{"compound": "monoclinic CsAgCl₄", "space_group": "No. 15", "method": "r2SCAN+rVV10", "volume per atom [Å^3/atom]": 29}
{"compound": "orthorhombic LiSbS₂", "space_group": "No. 33", "method": "r²SCAN", "mass per unit volume [g/cm³]": 3.81, "E_hull (compound itself excluded from the hull) [meV per atom]": 23, "cohesive energy E_c [eV/atom]": 3.27}
{"compound": "MgNiSb", "space_group": "Pnma", "method": "r2SCAN+rVV10", "mass per unit volume [g/cm³]": 6.25, "E_hull (compound itself excluded from the hull) [meV per atom]": 47, "cohesive energy E_c [eV/atom]": 3.56, "Fermi-level density of states [per eV per atom]": 0.41}
{"compound": "orthorhombic VOBr₂ (vanadium(IV) oxybromide)", "space_group": "No. 44", "method": "r2SCAN+D4", "E_form [eV/atom]": -1.6}
{"compound": "hexagonal CaMo₂B₆", "space_group": "No. 191", "method": "GGA-PBE", "E_form [eV/atom]": -0.3}
{"compound": "CsPt2S3", "space_group": "R-3m", "method": "GGA-PBE", "E_form [eV/atom]": -0.7}
{"compound": "monoclinic SrBe(OH)₄", "space_group": "No. 5", "method": "HSE", "calculated energy gap [eV]": 6.2}
{"compound": "InTaS2", "space_group": "P21/m", "method": "r2SCAN+rVV10", "mass per unit volume [g/cm³]": 7.08, "E_hull (compound itself excluded from the hull) [meV per atom]": 103, "cohesive energy E_c [eV/atom]": 5.20, "Fermi-level density of states [per eV per atom]": 0.43}